Computed values

According to r²SCAN, tetragonal PtSeO4 [I-4] has an a-axis lattice constant of 6.169 angstrom and a unit cell dimension c of 4.258 angstrom.
At the r2SCAN+D3(BJ) level, trigonal Hf3ZrS8 [P-3m1] shows an a-axis lattice constant of 7.279 angstrom, a unit cell dimension c of 5.869 angstrom, a theoretical density of 5.445 g/cm3 and a mean nearest-neighbor separation of 2.542 angstrom.
At the r²SCAN level, SrTiPt2Ga [I-4m2] shows an a-axis lattice constant of 4.169 angstrom, a unit cell dimension c of 11.57 angstrom, a theoretical density of 9.832 g/cm3, a mean nearest-neighbor separation of 2.720 angstrom, a shortest Ga–neighbor distance in the first coordination shell of 2.589 angstrom and a maximum distance from Ga to its first-shell neighbors of 2.589 angstrom.
According to r²SCAN, ScTi2N [Cmmm] has an a-axis lattice constant of 4.586 angstrom, a length of lattice vector b of 8.677 angstrom, a unit cell dimension c of 3.039 angstrom, a theoretical density of 4.248 g/cm3 and a mean nearest-neighbor separation of 2.110 angstrom.